DFT results

ZnAg2SiTe4 (I-4, No. 82)
functional: HSE06 with spin–orbit coupling
intrinsic carrier concentration ni at T = 900 K: 6.4e+15 per cm³

CrH2P3O10·2H2O (P2/c, No. 13)
functional: r2SCAN+U+rVV10 and HSE06
static dielectric constant: 5.6

HgS (P63/m, No. 176)
functional: HSE06 with spin–orbit coupling
Seebeck coefficient S (undoped, DOS scattering, 600 K): -559 uV/K
Seebeck coefficient S (undoped, DOS scattering, 900 K): -386 uV/K

CrAsS3 (Pnma)
functional: r2SCAN+rVV10
per-axis rms displacement of Cr atoms from equilibrium at 298 K: 0.091 Å
per-axis rms displacement of As atoms from equilibrium at 298 K: 0.124 Å
per-axis rms displacement of S atoms from equilibrium at 298 K: 0.102 Å

Sr3Ge2B6O16 (P-1, No. 2)
functional: DFT (r2SCAN)
phonon free energy Fph(50 K): 101 meV per atom
phonon free energy Fph(100 K): 100 meV per atom
phonon free energy Fph(200 K): 93 meV per atom
phonon free energy Fph(298 K): 81 meV per atom
phonon free energy Fph(600 K): 14 meV per atom
phonon free energy Fph(1000 K): -125 meV per atom

ordered CdSnAs0.5P1.5 (C2, No. 5)
functional: r2SCAN+rVV10
rms vibrational amplitude of As in the a direction at 298 K: 0.110 Å
rms displacement of As along the b axis at 298 K: 0.104 Å
root-mean-square displacement of arsenic along the c axis at 298 K: 0.105 Å
rms vibrational amplitude of P in the a direction at 298 K: 0.102 Å
rms displacement of P along the b axis at 298 K: 0.104 Å
root-mean-square displacement of phosphorus along the c axis at 298 K: 0.103 Å

WGd2O6 (P212121, No. 19)
functional: r2SCAN and HSE06
highest polar LO phonon frequency: 839 cm⁻¹

PdNa2C2 (P-3m1, No. 164)
functional: r2SCAN with spin–orbit coupling
remark: The undoped crystal's own electrons and holes change the coefficient by 10 μV/K or more up to 10¹⁹ per cm³ at 900 K, and the second set's often at heavier doping and lower temperature too. Those values hang on the gap, and on giving electrons and holes the same relaxation time. r2SCAN usually makes a gap too narrow. HSE06 gives these bands a gap of 1.49 eV
Sa (undoped, 600 K): -813 uV/K
Sa (undoped, 900 K): -541 uV/K
Seebeck coefficient Sc of the undoped material at 600 K: -194 uV/K
Seebeck coefficient Sc of the undoped material at 900 K: -135 uV/K